Simulation summary

rev-vdW-DF2 predicts that the reaction MoH2Cp2* → MoHCp2* + H* on Mo(110) precovered with 11.4 NH per nm² (in-plane cell area 1.75 nm²) (remark: this method missed its lab check on clean surfaces' barriers; it may split as it lands) has an activation barrier from the adsorbed reactant of 1.80 eV. optB88-vdW//rev-vdW-DF2 predicts that the surface reaction CH$_{3}$N(C)CH$_{2}$C(CH)O_ads → CH$_{3}$N(C)CH$_{2}$CO_ads + CH_ads over Ni(111) (remark: the same calculation in rev-vdW-DF2 missed its lab check) has an activation barrier from the adsorbed reactant of 0.70 eV. rev-vdW-DF2 gives the reaction Co(CH3CH(CH3)NC(CH2)NCH(CH3)CH3)(iPr-amd)* → Co(iPr-amd)* + CH3CH(CH3)NC(CH2)NCH(CH3)CH3* on Si-terminated CoSi2(111) (iPr-amd: N,N'-diisopropylacetamidinate) (remark: this method missed its lab check) an activation barrier from the adsorbed reactant of 0.63 eV. RPBE//rev-vdW-DF2 gives the reaction Cu(hfac)(vtms)* → Cu(CF3C(O)CC(CF3)O)(vtms)* + H* on Al-terminated θ-CuAl2(001) precovered with 5.5 CH3 per nm² (1.83 nm² cell, hfac: hexafluoroacetylacetonate, vtms: vinyltrimethylsilane, SiC5H12) (remark: the surface itself rearranges; the layer rearranges into a higher form than its reference, and a lower one may exist; it may split as it lands; the reactant is unbound in this method, so this means little) an activation barrier from the adsorbed reactant of 2.11 eV.